Crystal & Symmetry & Method & Result & measured \\
\hline
PbSnI₄ & P2₁/m & HSE & calculated band-gap energy 2.00 eV & - \\
GaAl & C2/m & r²SCAN & net magnetization 0.00 Bohr magnetons per atom & - \\
SbOCl & C2/c & r2SCAN+rVV10 & density 4.37 g/cm3; cohesive energy of the solid 3.63 eV per atom & SbOCl (P21/c): density 4.31 g/cm³ \\
KAcPo₂ & P3̄m1 & HSE & calculated minimum direct energy gap 2.49 eV & - \\
LiSrAuBiAs & P4/nmm & GGA-PBE & formation enthalpy -0.68 eV per atom & - \\
La₂Cu & I4/mcm & r²SCAN & formation enthalpy -0.05 eV per atom & - \\
Ca₂Y₃As₃ & I4/mmm & r²SCAN & average volume per atom 30.0 Å3/atom & - \\
Hf₃RuRh₂ & P3̄m1 & r²SCAN & net magnetization 0.00 Bohr magnetons per atom & - \\